Q: What does r2SCAN give for the (001) ordered RhAs0.5Sb0.5 surface (space group P2_1/c, #14) (8.7 Å film)?
A: The mean nearest-neighbour (NN) spacing is 2.464 Å, the film thickness t from the outermost nuclear positions is 8.097 Å and the closest atom–atom distance is 2.324 Å.

Q: What does r2SCAN give for the (110) surface of Ti2MoSb (space group P4/mmm) (12.0 Å film)?
A: The mean nearest-neighbour (NN) spacing is 2.704 Å, the film thickness t from the outermost nuclear positions is 10.62 Å and the closest atom–atom distance is 2.579 Å.

Task: estimate the r2SCAN result for the (11-20) surface of Hf-Ni-Cu-Al compound Hf2NiCu3Al2 (space group P3m1, #156) (10.4 Å film).
Answer: mean nearest-neighbour (NN) spacing 2.504 Å, film thickness t from the outermost nuclear positions 8.432 Å and closest atom–atom distance 2.367 Å

Q: What does r2SCAN give for the (010) surface of IrRh2In3 (space group Cmmm) (13.1 Å film)?
A: The mean nearest-neighbour (NN) spacing is 2.741 Å, the film thickness t from the outermost nuclear positions is 11.50 Å and the closest atom–atom distance is 2.682 Å.

Task: estimate the r2SCAN result for the (110) surface of titanium telluride TiTe4 (space group P4/mcc, #124) (9.1 Å film).
Answer: mean nearest-neighbour (NN) spacing 2.778 Å, film thickness t from the outermost nuclear positions 8.569 Å and closest atom–atom distance 2.710 Å

Q: What does r2SCAN give for the (11-20) Pb3Se2Te surface (space group P-3m1, #164) (4.4 Å film)?
A: The mean nearest-neighbour (NN) spacing is 2.864 Å, the film thickness t from the outermost nuclear positions is 2.277 Å and the closest atom–atom distance is 2.826 Å.

Task: estimate the r2SCAN result for the (110) surface of V-Mo-Fe compound V2MoFe (space group Fm-3m, #225) (4.1 Å film).
Answer: mean nearest-neighbour (NN) spacing 2.339 Å, film thickness t from the outermost nuclear positions 2.165 Å and closest atom–atom distance 2.299 Å

Task: estimate the HSE06 result for the (10-11) surface of lanthanum yttrium oxide LaYO3 (space group P6/mmm, #191) (16.2 Å film).
Answer: mean nearest-neighbour (NN) spacing 2.279 Å, film thickness t from the outermost nuclear positions 14.79 Å and closest atom–atom distance 2.158 Å

Q: What does PBEsol give for a (0001) surface slab of Mg-Ag-In compound MgAg3In3 (about 11 Å thick (on the ordered crystal's own axes), with Zn for the outermost In)?
A: The mean nearest-neighbour (NN) spacing is 2.680 Å, the geometric thickness (center to center of the outermost atoms) is 8.545 Å and the substituent–host nearest-neighbor distance in the film is 2.623 Å.

Q: What does r2SCAN give for the (010) Sn2InPd2RhY3 surface (space group Amm2, #38) (19.9 Å film)?
A: The mean nearest-neighbour (NN) spacing is 2.837 Å, the film thickness t from the outermost nuclear positions is 18.26 Å and the closest atom–atom distance is 2.712 Å.

Q: What does HSE06 give for the (100) MgRb2ClBr3 surface (space group Immm, #71) (7.5 Å film)?
A: The mean nearest-neighbour (NN) spacing is 2.836 Å, the film thickness t from the outermost nuclear positions is 5.618 Å and the closest atom–atom distance is 2.419 Å.

Q: What does PBEsol give for the (11-20) HgAsP surface (space group R3m, #160) (8.7 Å film)?
A: The mean nearest-neighbour (NN) spacing is 2.474 Å, the film thickness t from the outermost nuclear positions is 7.382 Å and the closest atom–atom distance is 2.278 Å.

Task: estimate the PBEsol result for a (11-20) film of IrCu3Al6 (about 8 Å thick, with Ti for the outermost Al).
Answer: mean nearest-neighbour (NN) spacing 2.461 Å, geometric thickness (center to center of the outermost atoms) 6.566 Å and substituent–host nearest-neighbor distance in the film 2.433 Å

Q: What does r2SCAN give for the (110) surface of vanadium tungsten nitride V3W3N4 (space group P4mm, #99) (4.1 Å film)?
A: The mean nearest-neighbour (NN) spacing is 2.054 Å, the film thickness t from the outermost nuclear positions is 3.382 Å and the closest atom–atom distance is 2.019 Å.

Task: estimate the PBEsol result for a (10-10) surface slab of Fe-Sn compound Fe3Sn (about 9 Å thick, with Ga for the outermost Sn).
Answer: mean nearest-neighbour (NN) spacing 2.414 Å, geometric thickness (center to center of the outermost atoms) 7.407 Å and substituent–host nearest-neighbor distance in the film 2.543 Å

Q: What does r2SCAN give for the (11-20) surface of gold tin antimonide Au2SnSb2 (space group R-3m, #166) (8.2 Å film)?
A: The mean nearest-neighbour (NN) spacing is 2.735 Å, the film thickness t from the outermost nuclear positions is 6.141 Å and the closest atom–atom distance is 2.691 Å.